Simulation summary

When a neutral native indium interstitial (In_i) in indium aluminum arsenide (In2AlAs3) (No. 186) (36-atom cell, chemical potentials of the pure elements) is calculated with BLYP (remark: doubtful: it includes the strain energy of another functional's geometry), the formation energy is 3.4 eV. When the Co-Pt-Cu compound Co4Pt5Cu (No. 8) is calculated with r2SCAN meta-GGA, the magnetic moment is 1.0 μB per atom. We ran DFT (PBEsol) on a (11-20) slab of Ba-La-Pd-Ga compound BaLaPd2Ga2 (No. 164) (9.0 Å thick layer) and found that its mean distance to the nearest neighbour is 2.712 Å, its distance between the film's outermost nuclei is 6.953 Å and its shortest distance between two atoms is 2.490 Å. We ran WC on the Ca-Mg-La-Pt compound CaMgLaPt2 (No. 22) and found that its density of states within about 0.4 eV of the Fermi level is 0.552 states/eV per atom. We ran r2SCAN meta-GGA on sodium gold iodide (NaAuI3) (No. 12) (remark: doubtful) and found that its hole mass (harmonic mean over directions) is 0.412 m_e. We ran HSE06 hybrid DFT on a (010) slab of IrSbAs (No. 14) (9.5 Å thick layer) and found that its calculated band gap is 0.0 eV. In the lab, bulk IrSbAs (phase not stated) shows a band gap of 0.4 eV (ceramic, thermal gap, approximate, from data up to 800 K, resistivity vs temperature). We ran PET-OMat-S (machine-learned potential) on the (100) surface of Hf2Nb3TiC6 (C2/m) (4.8 Å film) and found that its surface energy is 3.2 J/m². When the (110) surface of Ta2Ni2GeSi (Pmc21) (9.8 Å film) is calculated with BEEF-vdW, the work function is 5.2 eV.